zirconium diboride (No. 191) (AlB₂-type phase, stretched in the [21̄1̄0] direction under uniaxial stress conditions) was studied in PBEsol, where its σ_true at 1% tensile strain equals 5.34 GPa, its σ_true at 2.5% tensile strain equals 12.8 GPa, its σ_true at 5% tensile strain equals 24.0 GPa, its σ_true at 7.5% tensile strain equals 33.3 GPa and its σ_true at 10% tensile strain equals 41.2 GPa.
An ordered substitutional alloy with Cu occupying 1/8 of the Ti sites in titanium nitride (No. 225) (electrically neutral R3m cell of Ti₇CuN₈, tensile test along [100], fully relaxed apart from the imposed strain) was studied in PBEsol (remark: the cell distorts with no load, and only one orientation of that was followed), where its σ_true at 10% tensile strain equals 21.1 GPa, its σ_true at 10.6% tensile strain equals 20.9 GPa, its σ_true at 11.2% tensile strain equals 19.2 GPa and its σ_true at 12.5% tensile strain equals 18.1 GPa.
titanium trialuminide (No. 139) (D0₂₂, uniaxial tension along [110], other stresses relaxed) was studied in RPBE, where its σ_true at 15% tensile strain equals 17.8 GPa, its σ_true at 17.5% tensile strain equals 18.2 GPa and its σ_true at 20% tensile strain equals 17.7 GPa.
Within r²SCAN, rhenium (No. 194) (tensile axis ∥ [101̄0], all other σij = 0) (remark: in r2SCAN the structure is unstable, or nearly so, even before it's strained) is found to have a σ_true at 1% tensile strain of 4.65 GPa, a σ_true at 2.5% tensile strain of 11.0 GPa, a σ_true at 5% tensile strain of 19.9 GPa, a σ_true at 7.5% tensile strain of 26.3 GPa, a σ_true at 10% tensile strain of 31.8 GPa and a σ_true at 12.5% tensile strain of 36.8 GPa.
SiC (F-43m) (in uniaxial strain normal to (111), lateral lattice held) was studied in RPBE, where its σ_true at 1.2% tensile strain equals 6.06 GPa, its σ_true at 3% tensile strain equals 14.4 GPa, its σ_true at 6% tensile strain equals 26.3 GPa, its σ_true at 9% tensile strain equals 35.3 GPa, its σ_true at 12% tensile strain equals 41.0 GPa and its σ_true at 15% tensile strain equals 42.5 GPa.
Within RPBE, IrSi (Pnma) (MnP-type structure, axes b < a < c, in tension along [100], other stresses relaxed) (remark: past the peak, where the crystal may have given way) is found to have a σ_true at 5.9% tensile strain of 13.5 GPa.
ZnO (P63mc) (wurtzite structure, in uniaxial strain normal to (10-10), lateral lattice held) was studied in r²SCAN, where its σ_true at 16.5% tensile strain equals 25.8 GPa, its σ_true at 18% tensile strain equals 25.6 GPa and its σ_true at 21% tensile strain equals 13.9 GPa.
Within PBEsol, ruthenium monosilicide (No. 221) (uniaxial strain εzz, z ⊥ (110), εxx = εyy = εxy = 0) is found to have a σ_true at 1.2% tensile strain of 4.75 GPa, a σ_true at 3% tensile strain of 11.3 GPa and a σ_true at 6% tensile strain of 20.3 GPa.
Within RPBE, vanadium (No. 229) (tensile axis ∥ [111], all other σij = 0) (remark: past the first instability in r2SCAN) is found to have a σ_true at 27.5% tensile strain of 26.3 GPa, a σ_true at 30% tensile strain of 27.9 GPa, a σ_true at 32.5% tensile strain of 29.2 GPa, a σ_true at 35% tensile strain of 30.1 GPa, a σ_true at 37.5% tensile strain of 30.4 GPa and a σ_true at 40% tensile strain of 29.7 GPa.
Within RPBE, niobium nitride (No. 225) (uniaxial strain εzz, z ⊥ (110), εxx = εyy = εxy = 0) (remark: in r2SCAN the structure is unstable, or nearly so, even before it's strained) is found to have a σ_true at 18% tensile strain of 35.6 GPa, a σ_true at 21% tensile strain of 38.2 GPa, a σ_true at 24% tensile strain of 40.5 GPa, a σ_true at 27% tensile strain of 42.3 GPa, a σ_true at 30% tensile strain of 43.2 GPa and a σ_true at 33% tensile strain of 43.4 GPa.
vanadium disilicide (No. 180) (C40 crystal, stretched in the [21̄1̄0] direction, cell otherwise free to relax) was studied in PBEsol, where its σ_true at 15% tensile strain equals 30.4 GPa, its σ_true at 17.5% tensile strain equals 31.5 GPa, its σ_true at 20% tensile strain equals 31.5 GPa, its σ_true at 22.5% tensile strain equals 30.9 GPa and its σ_true at 25% tensile strain equals 29.8 GPa.
Within r²SCAN, CuI (F-43m) (in tension along [100], other stresses relaxed) is found to have a σ_true at 1% tensile strain of 0.25 GPa, a σ_true at 2.5% tensile strain of 0.67 GPa, a σ_true at 5% tensile strain of 1.42 GPa, a σ_true at 7.5% tensile strain of 2.19 GPa, a σ_true at 10% tensile strain of 3.03 GPa and a σ_true at 12.5% tensile strain of 3.89 GPa.